tetragonal magnesium fluoride, interstitial Ru atom by HSE => nearest-neighbor Ru-F distance (charge state -2) 2.29 Å